Formula	Theory	Remark	Result	expt.
Ge/Si on Si0.03125Ge0.96875(001)	HSE06 + spin-orbit coupling	-	conduction band offset Ec(second layer) − Ec(first layer) -0.764 eV; valence band offset Ev(first layer) − Ev(second layer) 0.539 eV; theoretical band gap Eg of the first layer 0.714 eV; theoretical band gap Eg of the second layer 0.489 eV	the interface of Si with Ge: conduction band offset 0.23 eV (in size, 298 K, n-Ge on p-Si heterojunction, capacitance-voltage), valence band offset 0.83 eV (in size, film, Ge pseudomorphically strained on Si, X-ray photoelectron spectroscopy)
La0.5Bi0.5LuO3/KTa0.5Sb0.5O3 heterojunction, pseudomorphic on SrZr0.5Sn0.5O3(001)	a dielectric-dependent hybrid + spin-orbit coupling	this method failed a lab check: barrier for electrons	conduction band offset Ec(second layer) − Ec(first layer) -0.626 eV	-
In0.3125Ga0.6875As0.75Sb0.25/Al0.6875Ga0.3125As0.4375Sb0.5625 on InP(001)	HSE06 + spin-orbit coupling	-	conduction band offset Ec(second layer) − Ec(first layer) 0.879 eV; valence band offset Ev(first layer) − Ev(second layer) 0.109 eV; theoretical band gap Eg of the first layer 0.495 eV; theoretical band gap Eg of the second layer 1.48 eV	-
In0.375Ga0.625As0.625P0.375/In0.4375Al0.5625P heterojunction, pseudomorphic on GaAs0.9375P0.0625(001)	HSE06 + spin-orbit coupling	-	conduction band offset Ec(second layer) − Ec(first layer) 0.185 eV; valence band offset Ev(first layer) − Ev(second layer) 0.742 eV; theoretical band gap Eg of the first layer 1.26 eV; theoretical band gap Eg of the second layer 2.18 eV	-
Al0.0625Ga0.9375As0.5625Sb0.4375/In0.4375Al0.1875Ga0.375As heterojunction, pseudomorphic on InP(001)	HSE06 + spin-orbit coupling	-	conduction band offset Ec(second layer) − Ec(first layer) -0.266 eV; valence band offset Ev(first layer) − Ev(second layer) 0.420 eV; theoretical band gap Eg of the first layer 0.764 eV; theoretical band gap Eg of the second layer 0.918 eV	-
NaSbO3/PbTiO3 heterojunction, pseudomorphic on LSAT(001)	a dielectric-dependent hybrid + spin-orbit coupling	this method failed a lab check: barrier for electrons	conduction band offset Ec(second layer) − Ec(first layer) 0.871 eV	-
In0.3125Ga0.6875As0.125Sb0.875/In0.25Al0.75Sb on GaSb(001)	HSE06 + spin-orbit coupling	-	conduction band offset Ec(second layer) − Ec(first layer) 0.697 eV; valence band offset Ev(first layer) − Ev(second layer) 0.232 eV; theoretical band gap Eg of the first layer 0.333 eV; theoretical band gap Eg of the second layer 1.26 eV	-
β-Al0.5Ga1.5O3/β-Al1.5Ga0.5O3 heterojunction, pseudomorphic on β-AlGaO3(−201)	a dielectric-dependent hybrid + spin-orbit coupling	-	conduction band offset Ec(second layer) − Ec(first layer) 0.922 eV; theoretical band gap Eg of the first layer 5.65 eV; theoretical band gap Eg of the second layer 6.93 eV	-
LaGaO3/AgTa0.5Nb0.5O3 on GdScO3(001)	a dielectric-dependent hybrid + spin-orbit coupling	this method failed a lab check: barrier for electrons	conduction band offset Ec(second layer) − Ec(first layer) -2.11 eV	-
Ge0.875Sn0.125/Si0.875Sn0.125 heterojunction, pseudomorphic on Si0.25Ge0.75(001)	HSE06 + spin-orbit coupling	-	conduction band offset Ec(second layer) − Ec(first layer) -0.336 eV; valence band offset Ev(first layer) − Ev(second layer) 0.764 eV; theoretical band gap Eg of the second layer 0.768 eV	-
PbTiO3/LaAl0.5Sc0.5O3 on Ca0.5Pb0.5Zr0.5Ge0.5O3(001)	a dielectric-dependent hybrid + spin-orbit coupling	this method failed a lab check: barrier for electrons	conduction band offset Ec(second layer) − Ec(first layer) 2.78 eV	-
MgSe/InP heterojunction, pseudomorphic on InP(110)	HSE06 + spin-orbit coupling	this method failed a lab check: barrier for electrons	conduction band offset Ec(second layer) − Ec(first layer) -0.768 eV	-